DFT results

An O atom (bonded to 2 Ga and 1 Zn; 3.38 Å from the defect) at interstitial H (charge +1; as a hydroxyl; nearest metals Ga at 2.4 Å, Ga at 2.5 Å, Ga at 2.5 Å, Zn at 2.6 Å and Zn at 2.7 Å) in amorphous Ga-Zn mixed oxide with a molar Ga-to-Zn ratio of 1:1 was studied in LAK on r2SCAN geometries (remark: such values missed their lab check; a learned potential made the glass), where its ¹⁷O C_Q equals -4.74 MHz.

Within r2SCAN, an O atom (bonded to 3 In and 1 Ga; 3.03 Å from the defect) at an O vacancy holding one H (charge -1; as H on metal; the missing O was bonded to 2 In and 1 Ga; nearest metals Zn at 1.7 Å, In at 2.0 Å, In at 2.5 Å, Zn at 3.0 Å and Ga at 3.5 Å) in amorphous InGaZnO$_{4}$ quenched at 270 K/ps (remark: such values missed their lab check; a learned potential made the glass; it may ionize in a larger cell; metals trap two of the electrons, and in HSE06 such forms are almost never as stable as charge +1) is found to have a ¹⁷O C_Q of -2.44 MHz and a η (EFG) of 0.64.